[r2SCAN+rVV10] diplatinum silicide (No. 225): DOS within ~0.2 eV of EF = 0.540 states/eV per atom, mean Fermi speed = 5.299 10⁵ m/s